First-principles data

formula  space group  functional  calculated blueshift of the absorption onset from the bandgap [eV]  direct-transition absorption onset at α = 10 × 10⁴ cm⁻¹ [eV]  linear absorption coefficient (direct transitions, 589 nm) [per μm]  η_max of an ideal 0.5 μm thick solar cell (direct transitions only) [%]
CeBiFe2O6  Pc  r2SCAN+U shifted to the HSE06 gap  0.16  4.30  0.00  6.0